DFT results

HSE06-D3(BJ)//r2SCAN+rVV10 gives the etch step (*NH)(*O)SiF2 + HF(g) + HF(g) → (*NH)SiF3 + *OH + HF(g) (HF breaking the Si-O back bond, with a second HF as the proton's relay; once the site has reacted with 1 HF) on amorphous Si2N2O with 1.7 NH2, 3.4 OH and 3.4 NH per nm² (at the Si that starts bonded to F at 1.58, F at 1.60, O at 1.62 and N at 1.68 Å, whose 1.62 Å bond breaks, 1.18 nm² cell) (remark: not checked against measurements; its edge-sharing tetrahedra may be unusually reactive; one patch of a glass that a learned potential made; one site of one small amorphous model; the surface is metastable, as it has a lower form) a reaction energy (from the separated reactants to the separated products) of -0.35 eV and a reaction energy (from the separated reactants to the adsorbed products, before desorption) of -0.97 eV.

optB88-vdW//rev-vdW-DF2 predicts that hydrogen transfer from cyclo[CH2CH2CH2CH2CH2]* to the mixed Mo–Si-terminated tetragonal MoSi2(110) surface, giving cyclo[CH2CH2CH2CH2CH]* + H* (remark: not checked against measurements) has a reaction energy (each species adsorbed separately) of 0.36 eV.

HSE06-D3(BJ)//r2SCAN+rVV10 gives the reaction Sn-O-H* + SiCl4 → Sn-O-SiCl3* + HCl (next cycle's ligand exchange; following O-H* + SnCl4 → O-SnCl3* + HCl and then O-SnCl3* + H2O → O-SnCl2(OH)* + HCl and then O-SnCl2(OH)* + H2O → O-SnCl(OH)2* + HCl and then O-SnCl(OH)2* + H2O → O-Sn(OH)3* + HCl; the grafted Sn is bonded to one O and one OH of the surface) on α-cristobalite SiO2(101) surface with 4.9 single silanol groups/nm² (in-plane supercell area of 1.63 nm²) (remark: r2SCAN+rVV10 missed its lab check on barriers; a higher saddle may lie on the way; the starting surface has a lower form) an activation barrier (from the adsorbed state) of 0.49 eV, a transition-state energy (relative to the separated reactants) of -0.11 eV, a reverse barrier (from the adsorbed products) of 0.84 eV and an overall barrier (largest rise from any state to a later one, desorption included) of 0.49 eV.

DFT-HSE06 gives substitutional O on the C site with added H near the SiO2/4H-SiC{0001} interface (at a depth of 4.2 Å in 4H-SiC, measured from interface 1 between its Si face (0001) and SiO2) (remark: one site in one model) a net spin moment (charge state +3) of 0.00 μB.

ωB97M-V//ωB97X-D3(BJ) gives the gas-phase dissociation Sb(NMe2)3⁺ → Sb(NMe2)2 + NMe2⁺ (rearranged) (remark: not checked against measurements) a dissociation energy at 0 K of 0.97 eV.

TASK on r2SCAN geometries predicts that α-Ga2O3 (R-3c) containing 2.6×10²¹ cm⁻³ substitutional F on O sites (4.17% site fraction) (non-SOC calculation, ordered array of neutral impurities, host at its undoped r2SCAN lattice constants) (remark: not checked against measurements) has a number of free electrons per dopant of 1.

DFT-r2SCAN predicts that an O atom (bonded to 4 Zn; 3.85 Å from the defect) at interstitial H (charge -1; as a hydroxyl; nearest metals Zn at 2.3 Å, Zn at 2.5 Å, Zn at 2.5 Å, Zn at 2.6 Å and Zn at 2.9 Å) in In-Ga-Zn oxide (amorphous, 1:1:4 metal atomic ratio) (remark: not checked against measurements; a learned potential made the glass; metals trap two of the electrons, and in HSE06 such forms are almost never as stable as charge +1; includes a lasting rearrangement of the glass; without the cell's charged background, about 0.2 eV higher per unit of positive charge; with the core hole its sign may differ) has an initial-state O 1s binding-energy shift (relative to its element's mean in the defect-free film) of -0.33 eV and an initial-state O 1s binding-energy shift (relative to the same atom without the defect) of 0.02 eV.

DFT-r2SCAN gives the silicon-magnesium pair (Si_Ga–Mg_Ga) in monoclinic gallia (energetically preferred configuration in each charge state) (remark: not checked against measurements) a relaxation volume (charge 0) of -1.9 Å³, a slope of the formation energy with tensile biaxial strain in the (001) plane (charge 0) of 12 meV/% and a slope of the formation energy with tensile strain under uniaxial stress along [100] (charge 0) of -9 meV/%.

DFT-HSE06 predicts that In on Hf's site in HfO2 (space group Pca21) (charge +1, spin 1, about C1 symmetry, nucleus: In with 7 O at 2.06 to 2.44 Å, part of the defect, 2.33 Å from the atom with the most spin) (remark: a lower, rearranged state exists; the electron may be partly the host's own; the isotropic part lacks core polarization) has an isotropic ¹¹⁵In hyperfine coupling a of -84.8 MHz and an axial ¹¹⁵In hyperfine coupling b (A∥ = a + 2b) of 1.09 MHz.

harmonic transition-state theory on r2SCAN+rVV10//rev-vdW-DF2 predicts that the reaction Si2H6* → 2 SiH3* on Co/Si-terminated CoSi(100) precovered with 0.6 iPr-dad per nm² (1.56 nm² cell, iPr-dad: 1,4-diisopropyl-1,4-diazabutadiene) (remark: the same calculation in rev-vdW-DF2 missed its lab check on clean surfaces' barriers; it may split as it lands; the slab's lower magnetic state isn't used) has a log10 of the forward rate constant in s⁻¹ (200 °C) of 2.9, a log10 of the forward rate constant in s⁻¹ (300 °C) of 4.6 and a log10 of the forward rate constant in s⁻¹ (400 °C) of 5.7.

rev-vdW-DF2 gives the reaction MoO2(acac)2* → MoO2(CH3C(O)CC(CH3)O)(acac)* + H* on Mo(110) precovered with 9.1 NH per nm² (1.75 nm² cell, acac: acetylacetonate) (remark: this method missed its lab check on clean surfaces' barriers; the layer has a lower arrangement that the search missed; the layer rearranges into a higher form than its reference, and a lower one may exist; any barrier to entering the layer is left out) an energy of the transition state relative to the gas-phase reactant of -4.05 eV.

transition-state theory on r2SCAN+rVV10 gives the reaction Si-H + H2 → Si-H + H2 of one molecule with one Si-H bond in amorphous hydrogenated silicon-rich nitride (SiN:H) with 13 atomic percent hydrogen (simulation cell Si52N56H16) (at one 1.49 Å bond picked for a low transition state, with the attacked Si bonded to 1 H, 2 N and 1 Si, and the leaving H to 1 Si) (remark: not checked against measurements; the glass is a bond-switching model; other bonds change too; may be several orders of magnitude too high; no tunnelling or back reaction) a log10 of the rate constant in s⁻¹ (once the molecule is beside the bond, 25 °C) of -21.9 and a log10 of the rate per bond in s⁻¹ (in equilibrium with the gas at 1 bar, 25 °C) of -24.7.

DFT-r2SCAN gives a single He atom inserted into amorphous Ti35Si22N43 (in one cell, at the most stable site, with nearby atoms N 2.62, N 2.73, Si 2.91, Ti 3.01, Ti 3.07, Ti 3.52, Ti 3.65 Å away) (remark: a lowest site has an imaginary mode, so a lower one may exist; a learned potential made the glass) a Bader charge of He of -0.04 e, a rough partial volume of He of 1.7 Å³ and a largest displacement of a host atom (one of Si) of 0.73 Å.

DFT-HSE06 predicts that the aluminum-aluminum pair (Al_Ge–Al_Ge) in argutite (germanium oxide) (charge -1, spin 1/2, about Cs symmetry, nucleus: O with 2 Ge at 1.86 to 1.87 Å and 1 Al at 1.87 Å, 2.65 Å from the atom with the most spin, mean of 2 alike) has a net p spin on the atom (in its PAW sphere) of 0.021 electrons.

LAK on r2SCAN geometries gives an O atom (neighbours Zn at 1.99 Å (which has 4 O), Zn at 2.01 Å (4 O), In at 2.01 Å (3 O); 3.89 Å from the defect) at an O vacancy holding one H (charge 0; as H on metal; the missing O was bonded to 1 In and 2 Zn; nearest metals Zn at 1.6 Å, In at 2.1 Å, Zn at 2.3 Å, In at 2.9 Å and Zn at 3.4 Å) in In-Zn-O in the amorphous phase (In:Zn at. ratio 1:1) (remark: a learned potential made the glass; this form is never the stable one in HSE06) a net s spin on the atom (in its PAW sphere) of 0.003 electrons and a net p spin on the atom (in its PAW sphere) of 0.064 electrons.

DFT-r2SCAN gives interstitial boron (B_i) in bixbyite yttrium(III) oxide (remark: this charge state isn't settled) a distance from the B atom to its nearest neighbour, O (charge -2) of 1.43 Å and a distance from the B atom to its nearest neighbour, O (charge -3) of 1.49 Å.